First-principles data

At the DFT (r2SCAN) level, Nb2W3 in #69 shows a DOS near E_F (about ±0.2 eV) of 0.514 states/eV per atom.
According to DFT (r2SCAN), an AlCoCu(110) slab in #216 (9.8 Å film) (remark: doubtful: the cells may differ in a second way, such as a distortion that only some of them made, so their differences needn't come from the stated change) has a DOS near E_F (about ±0.2 eV) of 0.483 states/eV per atom, a spin polarization ratio near the Fermi energy of -39.96 % and a largest atomic spin magnetic moment of 1.843 μB.
At the DFT (LDA) level, ordered Ga0.5Al0.5 in #39 shows a DOS near E_F (about ±0.2 eV) of 0.157 states/eV per atom.
At the rSCAN level, a CSi3Sn2(010) slab in #44 (17.7 Å film) shows a DOS near E_F (about ±0.2 eV) of 0.191 states/eV per atom.